Calculated properties

| Compound | Symmetry | Theory | Result |
|---|---|---|---|
| La2YO3 | P-3m1 | r2SCAN | ε″ (interband, 3 eV) 2.1; ε″ (interband, 5 eV) 1.1 |
| Hf6Pt7Al16 | Fm-3m | r2SCAN | reflectance dip wavelength 570 nm; dip reflectance 43 % |
| Ba3Zn11 | Immm | r2SCAN | volume 22.7 Å^3/atom |
| Ag3B5O9 | P212121 | r2SCAN | electron DOS effective mass 0.82 m₀; effective density of states in the conduction band at 300 K 1.9e+19 per cm³; energy separation to the next conduction band 0.49 eV; effective mass of a hole (m*_h) 4.0 m₀; m*_DOS,h 5.4 m₀; valence band effective density of states N_v at 300 K 3.2e+20 per cm³ |
| LaCu11Al | C2/m | r2SCAN | abs. cross section per particle volume (small sphere in water, 400–700 nm) 19 μm²/μm³; abs. cross section per particle volume (small sphere in water, 700–1350 nm) 2.9 μm²/μm³ |
| Pd12Ag3Al | P4/mmm | r2SCAN | palladium 4d occupation number per atom 9.4; occupied Pd 4d band center relative to the Fermi level -2.43 eV; silver 4d occupation number per atom 9.8; occupied Ag 4d band center relative to the Fermi level -4.33 eV; aluminum 3p occupation number per atom 1.9; occupied Al 3p band center relative to the Fermi level -3.98 eV |
| Ba3CaRu2O9 | P-3m1 | r2SCAN | mean local plus induced spin moment per Ru atom 2.7 Bohr magnetons |
| Cs2Pd2USe4 | C2/m | r2SCAN+rVV10 | avg. Bader vol. (Cs) 35.9 Å^3; avg. Bader vol. (Pd) 19.6 Å^3; avg. Bader vol. (U) 20.2 Å^3; avg. Bader vol. (Se) 30.2 Å^3 |
| MgIn2F4 | C2/c | HSE06 | calculated smallest direct band-gap energy E_g,dir 1.92 eV; calculated E_gap with SO coupling 1.79 eV |
| RhSbP | P21/c | r2SCAN | m_e* (20° from [001]) 0.40 m₀; conduction-band effective mass along b 0.83 m₀; m_e* at 20° from the (100) plane normal 1.5 m₀ |
| SbSeS5 | P1 | r2SCAN+rVV10 | normalized first moment of the occupied S 3p projected density of states about the VBM -3.12 eV |
| Pb3Se2Br2 | C2/m | r2SCAN+rVV10 shifted to the HSE06 gap | calculated onset energy in excess of the band gap E_g 0.17 eV; direct optical absorption onset E_onset at 10 μm⁻¹ 2.56 eV; α_dir(589 nm) 2.3 per μm; theoretical maximum power conversion efficiency of a 0.5 μm thick solar cell from direct absorption 23.9 % |